amorphous Ga-Zn oxide (Ga:Zn = 5:1), Ga atom (bonded to 4 O at 1.83 to 1.87 Å) (the higher in coupling of 2 such), defect-free, quenched sample 8 by r2SCAN with semicore states (remark: such values missed their lab check; a learned potential made the glass) -> C_Q (e²qQ/h) of ⁷¹Ga 21.0 MHz
α-Al₂O₃, Hf_Al-V_Al complex, charge +1, spin 3/2, about C1 symmetry, nucleus: O with 4 Al at 1.88 to 2.05 Å, 5.12 Å from the atom with the most spin by r2SCAN on HSE06 geometries (remark: the ground state is unsure; in a test radical the isotropic part was over 25% off the all-electron value) -> ¹⁷O isotropic hyperfine coupling constant -13.1 MHz, anisotropic part b of the ¹⁷O hyperfine interaction (A∥ = a_iso + 2b) -11.9 MHz
amorphous In-Zn oxide (In:Zn = 1:2), In atom (bonded to 6 O; 3.95 Å from the defect) at an O vacancy with one H 2.4 Å away (charge -1; as H on metal; the missing O was bonded to 2 In and 2 Zn; the metals nearest to the vacant site are In at 1.8 Å, Zn at 2.2 Å, In at 2.4 Å, Zn at 2.4 Å and Zn at 3.5 Å) by HSE06 on r2SCAN geometries (remark: such values missed their lab check, which had only other elements; a learned potential made the glass; it may ionize in a larger cell; metals trap two of the electrons, and in HSE06 such forms are almost never as stable as charge +1) -> ¹¹⁵In quadrupole coupling C_Q (eQV_zz/h) 200 MHz
amorphous In-Zn oxide (In:Zn = 5:1), O atom (neighbours In at 2.06 Å (which has 5 O), In at 2.09 Å (4 O), In at 2.10 Å (5 O); 2.63 Å from the defect) at interstitial H (charge -1; as H on metal; nearest metals Zn at 1.8 Å, In at 2.0 Å, In at 3.3 Å, In at 3.3 Å and In at 3.4 Å) by HSE06 ΔSCF on r2SCAN geometries (remark: not checked against measurements; a learned potential made the glass; usually not the lowest form at this charge; without the cell's charged background, about 0.2 eV higher per unit of positive charge) -> O 1s core-level binding energy shift relative to the O average in the defect-free film -0.09 eV
O vacancy with 2 N in place of 2 O beside it near the interface of Al2SiO5 on GaN(0001), 0.8 Å into amorphous Al₂SiO₅ from interface 1 (Ga face, (0001), of GaN) by TASK (remark: one site in one model; a metastable level in HSE06; involves a charge at which two N have bonded as N2 or its anion; the defect moves or rebonds away from this site; includes a wider rearrangement of the stack; an unsure charge correction; its depth differs with its charge; the same calculation in HSE06 missed its lab check) -> trap energy ET − EV for the +2/+1 transition, with respect to the GaN valence band 1.82 eV
reaction Ir(EtCp)(CO)2* → Ir(EtCp)(CO)* + CO* on Ir(111) precovered with 5.6 NH per nm², A = 1.61 nm² by r2SCAN+rVV10//rev-vdW-DF2 (remark: the same calculation in rev-vdW-DF2 missed its lab check on clean surfaces' barriers; the layer has a lower arrangement that the search missed; the barrier may be too high, as the path starts above the reactants' lowest state; the layer rearranges into a higher form than its reference, and a lower one may exist; the search may have missed a lower arrangement of the layer) -> transition-state energy referenced to the vapor-phase reactant -2.11 eV
pristine Ru(0001), loss peak (mostly the antisymmetric C-H stretch of CH3 bonded to C) in the infrared difference spectrum (after less before, reacting groups only, field normal to the surface, 20 cm-1 line width) of the step ZnEt* → Zn* + Et* (earlier: ZnEt2 dissociates at its bond to Et), simulation cell of 1.0 nm² by r2SCAN+rVV10 (remark: not checked against measurements; the product may have lower forms) -> lost infrared intensity, normalised to one cell and quoted for a single line of matching height 20 km/mol
AlN, point defect Au_Al, charge +1, spin 3/2, about C3v symmetry, nucleus: Al with 4 N at 1.88 to 1.89 Å, 3.14 Å from the atom with the most spin, mean of 3 alike by HSE06 (remark: the isotropic part lacks core polarization) -> a_iso(²⁷Al) -3.05 MHz, ²⁷Al dipolar hyperfine coupling b (A∥ = a_iso + 2b) 0.43 MHz
the reaction Al(CH3CH(CH2)CH3)3(g) + Ru(CO)5(g) → RuAl(s) + 3 CH3C(CH2)CH3(g) + 5 CO(g) + 3/2 H2(g) by CCSD(T) with measured sublimation enthalpies and rev-vdW-DF2's formation energy of the solid -> reaction enthalpy at 298 K 2.47 eV
bare bixbyite Y2O3(111), reaction YCl3(en)* + 3 H* (on O) → Y vacancy holding 3 H + YCl3(en)(g) (en = ethylenediamine) at a top Y atom (originally bonded to 5 O), 1.94 nm² cell by ωB97M-V//r2SCAN+rVV10 (remark: not checked against measurements; a state may be metastable) -> desorption energy of the etching product 6.66 eV
m-HfO₂, Sc_Hf-Si_Hf complex, charge -1, atom: Si with 4 O at 1.63 to 1.72 Å, part of the defect by r2SCAN ΔSCF (remark: such values missed their lab check; the frozen core may make Si's shifts 10 to 20% too large) -> Si 2p core-level binding energy shift relative to substitutional Si on the Hf site in charge state 0 -0.37 eV, initial-state component of the Si 2p XPS chemical shift, referenced to silicon substituting for hafnium in the 0 charge state -0.38 eV, Si 2p XPS shift due to final-state effects (referenced to silicon substituting for hafnium in the 0 charge state) 0.01 eV
zircon-type ZrSiO₄, F_O-La_Zr complex, +1 charge state, S = 1/2, symmetry close to C1 by HSE06 (remark: the defect's images may have set the spin's place) -> N↑ − N↓ summed over all F atoms 0.00 electrons, N↑ − N↓ summed over all La atoms 0.00 electrons, N↑ − N↓ summed over all O atoms 1.03 electrons, N↑ − N↓ summed over all Si atoms -0.01 electrons, N↑ − N↓ summed over all Zr atoms -0.02 electrons
Y-doped wurtzite ZnO with Y on 4.17% of cation sites and charge-compensating vacancies on 2.08% of cation sites, fully relaxed, single Zn₄₅Y₂O₄₈ SQS, single domain by LDA (remark: not checked against measurements) -> piezoelectric stress constant e33 1.41 C/m², piezoelectric stress constant e31 -0.54 C/m², piezoelectric stress constant e15 -0.46 C/m², e31,f piezoelectric coefficient of a substrate-clamped film -1.23 C/m²
a-InGaZnO (In:Ga:Zn = 1:3:6), O atom (bonded to 1 In, 1 Ga and 1 Zn; 2.10 Å from the defect) at interstitial H (charge -1; as a hydroxyl; nearest metals Zn at 2.6 Å, Zn at 2.7 Å, Zn at 2.9 Å, Ga at 3.0 Å and In at 3.2 Å) by HSE06 on r2SCAN geometries (remark: such values missed their lab check; a learned potential made the glass; it may ionize in a larger cell; metals trap two of the electrons, and in HSE06 such forms are almost never as stable as charge +1) -> oxygen-17 quadrupolar coupling C_Q 2.91 MHz
cubic BAs (F-43m), Ti on B's site, charge -1, 2 unpaired electrons, Ti relaxed off the site, like an interstitial beside a vacancy, no free-carrier scattering, 1e20 defects/cm³ by PBEsol (partly with r2SCAN force constants) + T-matrix and Boltzmann transport (remark: the same calculation in r2SCAN missed its lab check on dopants that give free carriers; leaves out scattering by the defect's spin or reorientation; from a small supercell, whose images affect the defect strongly; sensitive to a small gap between the defect's levels) -> relative lowering of the 300 K lattice thermal conductivity 93 %, Δ(1/κ) at room temperature 10 m K/kW
4H-SiC (P63mc), Ti on Si's site next to interstitial N, 4H polytype, charge 0, spin 1/2, on the quasi-cubic site of Si, about Cs symmetry, nucleus: Ti with 1 N at 1.92 Å and 4 C at 2.01 to 2.06 Å, part of the defect, 1.92 Å from the atom with the most spin by DD-PBE0 on HSE06 geometries (remark: not checked against measurements) -> e²qQ/h of ⁴⁷Ti -49.5 MHz
interstitial O near the interface of amorphous Hf0.5Zr0.5O2 on amorphous SiO2, 5.8 Å into the amorphous Hf0.5Zr0.5O2 from interface 2, bonded to 2 O at charge +2, bonded to 1 Hf + 2 Zr at charge -2 by HSE06 (remark: one site in one model; a metastable level; the glass itself may hold the carrier; its depth differs with its charge; this method missed its lab check) -> thermodynamic charge-state transition energy (+1/0) measured from the valence band top of amorphous Hf₀.₅Zr₀.₅O₂ 0.92 eV, (+1/0) charge transition level below the CBM of amorphous Hf₀.₅Zr₀.₅O₂ 4.39 eV, thermodynamic charge-state transition energy (+1/0) measured from the valence band top of amorphous SiO₂ 1.50 eV, (+1/0) charge transition level below the CBM of amorphous SiO₂ 5.97 eV
pristine monoclinic ZrO₂(001), C atom (in C5H7O2; bonded to O and 2 C; one of 2 alike) of reacted acetylacetone (enol) (split into C5H7O2 (on Zr) and H (on O)), surface coverage 0.93 nm⁻² by r2SCAN+rVV10 (remark: the surface is metastable, as it has a lower form; other products may be lower) -> C–O bond length 1.29 Å, length of the shortest carbon–carbon bond 1.39 Å, maximum bond distance r_max(C–C) 1.49 Å, vertical distance above the highest heavy atom of the adsorbate-free surface 2.1 Å
hexagonal La2O3 (P-3m1), Zr on La's site next to interstitial H, charge +2, on the O site with 4 La at 2.37 to 2.45 Å by r²SCAN (remark: such values missed their lab check) -> initial-state O 1s core-level binding energy shift relative to the pristine crystal for an atom 3.5 Å from the defect center 0.29 eV, initial-state O 1s core-level binding energy shift relative to the pristine crystal for an atom 3.8 Å from the defect center 0.29 eV
CF₂ on GaAs(100)-(2×2) capped by As-S mixed dimers, molecular adsorption, coverage 0.78 nm⁻² by HSE06-D3//r2SCAN+rVV10 (remark: not checked against measurements; at best metastable, as a reacted form is lower in r2SCAN+rVV10; a bond of the surface opens) -> binding energy to the surface (negative if bound) -1.55 eV
a-InGaZnO₄ (6.9 OH/nm²), band of the Ga-O stretch of OH bonded to Ga and Mo (one mode per cell) at the reacting site before the step O-MoO2Cl* + H2O → O-MoO2(OH)* + HCl (earlier: MoO2Cl2 binds at O-H and loses Cl as HCl), simulation cell of 1.2 nm² by GGA-PBEsol (remark: not checked against measurements; one small patch, and a learned potential made the glass) -> IR band intensity per simulation cell (electric field along the surface normal) 18 km/mol
gas-phase protolysis Ni(CH2CHCH2)Cp + (CH3)3CNH2 → Ni((CH3)3CNH)Cp + CH3CHCH2 by r2SCAN-D4//ωB97X-D3(BJ) (remark: the same calculation in ωB97M-V missed its lab check on activation energies) -> Δ‡H at 298 K (triplet PES, referenced to separated reactants) 99.7 kJ mol⁻¹
amorphous In-Ga-Zn oxide (In:Ga:Zn = 1:3:2), O atom (bonded to 2 Ga and 1 Zn; 3.87 Å from the defect) at an O vacancy with one H 2.6 Å away (charge -1; as H on metal; the missing O was bonded to 1 Ga and 3 Zn; the metals nearest to the vacant site are Ga at 1.5 Å, Zn at 1.7 Å, Zn at 1.8 Å, Zn at 3.0 Å and Ga at 3.3 Å) by HSE06 on r2SCAN geometries (remark: such values missed their lab check; a learned potential made the glass; metals trap two of the electrons, and in HSE06 such forms are almost never as stable as charge +1) -> oxygen-17 quadrupolar coupling C_Q 3.91 MHz
ferroelectric orthorhombic (Pca2_1) Hf₀.₅Zr₀.₅O₂(111) sandwiched between short-circuited Pt(111) electrodes, 6 cation planes thick, ordered alloy, fcc Pt strained to fit the film, abrupt single-domain model, polarization counted from cubic fluorite, with W in place of all the outermost cations and 1 O added for each outermost cation at its top interface, polarized toward the top interface, at the interface that the polarization points away from by r2SCAN+rVV10 (remark: not checked against measurements; an electrode reconstructed; the film became distorted at an interface) -> areal density of O(film)–Pt(electrode) contacts 6.6 per nm², minimum distance between O in the film and Pt in the electrode 2.02 Å, interatomic distance averaged over O(film)···Pt(electrode) contacts 2.13 Å, areal density of Hf(film)–Pt(electrode) contacts 13.3 per nm², minimum distance between Hf in the film and Pt in the electrode 3.04 Å, interatomic distance averaged over Hf(film)···Pt(electrode) contacts 3.45 Å